Simulation summary

r2SCAN gives a (110)-oriented surface of Pt3In3Ge4 (platinum indium germanide) (space group Im-3m) a surface energy of 0.77 J/m2.

r2SCAN gives a (100)-oriented surface of RbBaScMoO6 (space group F-43m) a surface energy of 0.99 J/m2.

r2SCAN+rVV10 gives the (331) surface of Ra2RuH6 (space group Fm-3m) a surface energy of 0.65 J/m2.

r2SCAN gives a (11-23)-oriented surface of ScRhTe (scandium rhodium telluride) (space group P63mc) a surface energy of 0.89 J/m2.

r2SCAN+rVV10 predicts that a (100)-oriented surface of Cs12(HF)(SH)6(SeH)4Te (space group Pm) has a surface energy of 0.31 J/m2.

r2SCAN gives a (112)-oriented surface of Ta3B4 (tantalum boride) (space group Immm) a surface energy of 2.75 J/m2.

r2SCAN predicts that the (111) surface of Ca2HgO2(O2) (space group C2/m) has a surface energy of 0.49 J/m2.

r2SCAN gives a (116)-oriented surface of GaBAs2 (space group I-42d) a surface energy of 1.01 J/m2.

r2SCAN predicts that the (10-10) surface of MgZn3O4 (space group P63mc) has a surface energy of 1.14 J/m2.

r2SCAN gives a (221)-oriented surface of intermetallic Nb3Rh (space group P4/mmm) a surface energy of 2.24 J/m2.

r2SCAN gives a (001)-oriented surface of Ga4As2O9 (space group P2/m) (remark: perhaps lowered by a distortion) a surface energy of 1.21 J/m2.

r2SCAN gives a (102)-oriented surface of MgGa2SiP4 (space group I-4) a surface energy of 0.85 J/m2.